First-principles data

We ran HSEsol on Mg2LuAg [F-43m] and found that its theoretical band gap is 0.00 eV.

When Zr2RuVN4 [P3m1, No. 156] is calculated with DFT-HSE06, the theoretical band gap is 0.00 eV.